Formula	Symmetry	Functional	Result
potassium platinum arsenide K4PtAs2	R-3m	HSE	calculated band gap 0.79 eV
MgCu2Ge	Cmcm	r²SCAN	width of hyperbolic range 0.00 eV; mean interband ε2 from 800 to 2500 nm 31
niobium cobalt silicide Nb3Co6Si2	Im-3m	r²SCAN	mean Bader basin volume (Nb) 14.6 Å³; mean Bader basin volume (Co) 11.1 Å³; mean Bader basin volume (Si) 13.0 Å³
AmO5SiV	P-1	r²SCAN+U shifted to the HSE06 gap	refractive index at 589 nm (at 53° from b) 2.05; refractive index at 589 nm (at 3° from c) 3.11; refractive index at 589 nm (at 34° from a) 4.81